Calculated properties

crystal & case & theory & remark & +1/0 CTL relative to the InAs VBM [eV] & trap depth below the InAs conduction band edge, +1/0 transition [eV] & +1/0 trap level above the valence band edge of amorphous HfO$_{2}$ [eV] & trap level (+1/0) below E$_{C}$ of a-HfO$_{2}$ [eV] \\
\hline
In_As close to the HfO$_{2}$–InAs(001) interface, InAs In-terminated & 5.0 Å into the InAs from interface 2, the lower cation-terminated (001) face of InAs against HfO2, at a site bonded to 4 In & HSE06 hybrid DFT & one site in one model; this method missed its lab check & 0.17 & 0.08 & 2.27 & 3.28 \\